La2Au4Ga3Al (P-4m2), Al and Ga on each other's sites, charge: 0; r2SCAN meta-GGA; site-exchange energy for two neighboring atoms: -0.07 eV
BiSb3S6 (P21/m), single Bi ↔ Sb site swap, charge: 0; r2SCAN+rVV10; site-exchange energy for two neighboring atoms: 0.14 eV
γ2-Mn5Al8, single Al ↔ Mn site swap, charge: 0; r2SCAN meta-GGA; site-exchange energy for two neighboring atoms: -1.41 eV
TbHg (Pm-3m), single Hg ↔ Tb site swap, charge: 0; r2SCAN meta-GGA; site-exchange energy for two neighboring atoms: 1.94 eV
Nb3Te4 (P63/m), Nb and Te on each other's sites, charge: 0; r2SCAN+rVV10; site-exchange energy for two neighboring atoms: 5.66 eV
RhSbS (P213), single Rh ↔ Sb site swap, charge: 0; r2SCAN meta-GGA; site-exchange energy for two neighboring atoms: 4.90 eV
Li4TaNb3O12 (R3), Nb and Ta on each other's sites, charge: 0; r2SCAN meta-GGA; site-exchange energy for two neighboring atoms: -0.02 eV
ZnIn2SnP4 (I-42m), In and Sn on each other's sites, charge: 0; r2SCAN meta-GGA; site-exchange energy for two neighboring atoms: 0.17 eV
yttrium nickel borocarbide (I4/mmm), single B ↔ Ni site swap, charge: 0; r2SCAN meta-GGA; site-exchange energy for two neighboring atoms: 2.37 eV
InPS4 (I-4), single P ↔ S site swap, charge: 0; r2SCAN meta-GGA; site-exchange energy for two neighboring atoms: 4.20 eV
TaVMn (Cmcm), single Ta ↔ V site swap, charge: 0; r2SCAN meta-GGA; site-exchange energy for two neighboring atoms: 0.36 eV
spinel CoRh2S4, single Co ↔ Rh site swap, charge: 0; r2SCAN meta-GGA; site-exchange energy for two neighboring atoms: 0.91 eV
AlWO4 (C2/m), single Al ↔ W site swap, charge: 0; r2SCAN+U; site-exchange energy for two neighboring atoms: 1.44 eV
Sc4TaRh5 (P4/mmm), single Sc ↔ Ta site swap, charge: 0; r2SCAN meta-GGA; site-exchange energy for two neighboring atoms: -0.22 eV
Pd5Al3 (Pbam), single Al ↔ Pd site swap, charge: 0; r2SCAN meta-GGA; site-exchange energy for two neighboring atoms: 1.20 eV
silver hexafluoroantimonate (Ia-3), single Ag ↔ Sb site swap, charge: 0; r2SCAN meta-GGA (remark: ends as another defect, in which an exchanged atom lies far from the site that it was given); site-exchange energy for two neighboring atoms: 3.83 eV
FeCr2Te4 (C2/m), Cr and Fe on each other's sites, charge: 0; r2SCAN meta-GGA; site-exchange energy for two neighboring atoms: 0.21 eV
Sc3MgO (Pm-3m), single Mg ↔ Sc site swap, charge: 0; r2SCAN meta-GGA; site-exchange energy for two neighboring atoms: 1.83 eV
Pd3B (Pnma), single B ↔ Pd site swap, charge: 0; r2SCAN meta-GGA; site-exchange energy for two neighboring atoms: 5.86 eV
brookite titanium dioxide, single O ↔ Ti site swap, charge: 0; r2SCAN meta-GGA (remark: ends as another defect, in which an exchanged atom lies far from the site that it was given); site-exchange energy for two neighboring atoms: 11.12 eV
Ca2CuZn2P3 (P63/mmc), single Cu ↔ Zn site swap, charge: 0; r2SCAN meta-GGA; site-exchange energy for two neighboring atoms: 0.47 eV
Fe13Ge3 (Pm-3m), single Fe ↔ Ge site swap, charge: 0; r2SCAN meta-GGA; site-exchange energy for two neighboring atoms: 0.02 eV
NiCu (P63/mmc), Cu and Ni on each other's sites, charge: 0; r2SCAN meta-GGA; site-exchange energy for two neighboring atoms: 0.09 eV
SrIn2O4 (Pnma), In and Sr on each other's sites, charge: 0; r2SCAN meta-GGA; site-exchange energy for two neighboring atoms: 2.47 eV